Simulation summary

Formula; Symmetry; Case; Theory; Result
ordered AuBr0.5Cl0.5; P42cm; temperature: 300, doping: 19; scattering in proportion to the density of states in r2SCAN; "Seebeck coefficient at room temperature and an electron concentration of 10¹⁹ cm⁻³ (scattering rate proportional to the DOS) -252 uV/K; p-type Seebeck coefficient S (10¹⁹ cm⁻³, 300 K, DOS-proportional scattering) 346 uV/K"
ZrInKBr6; R3; -; DFT-HSE06; calculated direct band gap 3.27 eV